| Formula | Space group | System | Theory | Remark | Result |
|---|---|---|---|---|---|
| SiSe2 | Ibam, #72 | -3.6% strain along [001], no Poisson relaxation | r2SCAN+D3(BJ) | - | m_h* (harmonic average over directions) 1.289 m0; strain energy 11.96 meV per atom; uniaxial stress σ (positive in tension) -3.708 GPa |
| Mg4GeSiO8 | P3m1 | +1.6% uniaxial strain along [0001] | DFT (PBEsol) | - | m_h* (harmonic average over directions) 3.843 m0; strain energy 2.446 meV per atom; uniaxial stress σ (positive in tension) 4.801 GPa |
| Mg2Cd2SeTe3 | C2 | - | optB86b-vdW | - | m_h* (harmonic average over directions) 0.296 m0 |
| SnSi4Ge5 | I-4, #82 | -1% [100] uniaxial strain | GLLB-SC | - | m_h* (harmonic average over directions) 0.161 m0 |
| lithium niobite (LiNbO2) | - | - | mBJ | - | m_h* (harmonic average over directions) 0.785 m0 |
| yttrium gallium nitride (YGaN2) | R-3m, #166 | - | DFT (PBE) | - | m_h* (harmonic average over directions) 0.673 m0 |
| Cs2AgBiCl6 double perovskite | Fm-3m | -2.4% biaxial strain in the (111) plane | DFT (PBE) | - | m_h* (harmonic average over directions) 0.448 m0; strain energy 4.229 meV per atom; average in-plane stress (tensile positive) -0.818 GPa |
| yttrium aluminum nitride (YAlN2) | P3m1, #156 | - | r2SCAN meta-GGA | - | m_h* (harmonic average over directions) 1.808 m0 |
| MgZnSe2 | Cm | - | DFT (PBEsol) | - | m_h* (harmonic average over directions) 0.380 m0 |
| barium tungsten oxide (Ba3WO6) | R-3, #148 | +1.6% biaxial strain in (0001), no Poisson relaxation | r2SCAN meta-GGA | doubtful | m_h* (harmonic average over directions) 4.337 m0 |
| Al3As2Sb | P3m1, #156 | +1% equibiaxial strain in (0001) | WC | doubtful: the gap is so narrow that the bands may be inverted | m_h* (harmonic average over directions) 0.263 m0 |
| defect chalcopyrite CdAl2S4 | I-4, #82 | +2.4% biaxial strain in (110), no Poisson relaxation | r2SCAN meta-GGA | doubtful | m_h* (harmonic average over directions) 1.660 m0 |
| SnZnTe2 | P-6m2 | - | PW91 | - | m_h* (harmonic average over directions) 0.595 m0 |
| SrPbSnTiO6 | I-4, #82 | -1.5% equibiaxial strain in (100) | DFT-LDA | doubtful | m_h* (harmonic average over directions) 1.358 m0 |
| lutetium tantalum oxide (LuTaO4) | P-4m2, #115 | - | r2SCAN meta-GGA | - | m_h* (harmonic average over directions) 1.305 m0 |
| sodium tantalum niobium oxide (Na2TaNbO6) | P4/m, #83 | - | r2SCAN meta-GGA | - | m_h* (harmonic average over directions) 1.639 m0 |
| lead titanium zirconium oxide (Pb3TiZr2O9) | Cmmm, #65 | P = 12 GPa | DFT (PBEsol) | doubtful | m_h* (harmonic average over directions) 0.432 m0 |
| gamma-Si3N4 | - | P = 16 GPa | GFN1-xTB (tight binding) | - | m_h* (harmonic average over directions) 0.911 m0 |
| scandium niobium oxide (ScNbO4) | Cmmm, #65 | [001], [100] shear strain component = +4.5% | DFT (PBEsol) | - | m_h* (harmonic average over directions) 2.172 m0; strain energy 8.984 meV per atom; shear stress 5.346 GPa |
| In2Ga3P5 | R3m | - | r2SCAN meta-GGA | - | m_h* (harmonic average over directions) 0.253 m0 |
| Pt3SSe5 | - | nanosheet, lattice fixed to that of Sn3SSe5 | DFT (PBEsol) | - | m_h* (harmonic average over directions) 0.876 m0 |
| HfZr3O8 | P-4m2 | - | vdW-DF-cx | doubtful | m_h* (harmonic average over directions) 1.253 m0 |
| Ba2SrSeO6 | R-3, #148 | lattice fixed to that of Ba2SrTeO6 | r2SCAN meta-GGA | doubtful | m_h* (harmonic average over directions) 2.204 m0 |
| calcium aluminum niobium oxide (Ca3AlNbO7) | I4mm, #107 | - | DFT (PBEsol) | - | m_h* (harmonic average over directions) 1.287 m0 |